- FeB-type hafnium monosilicide: RPBE + Boltzmann transport (remark: the same calculation in r2SCAN missed its lab check) electron-phonon resistivity at 373 K along [100] 27.4 uOhm cm, ρb(373 K), phonon-limited 25.3 uOhm cm, electron-phonon resistivity at 373 K along [001] 27.1 uOhm cm, phonon-limited electrical resistivity at 373 K, averaged over directions 26.6 uOhm cm
- gaseous MnH(CO)5⁻, doublet, anion of: pentacarbonylhydridomanganese: ωB97X-D3(BJ) min. Hirshfeld spin on one CO ligand 0.01, highest Hirshfeld spin population on one carbonyl ligand 0.45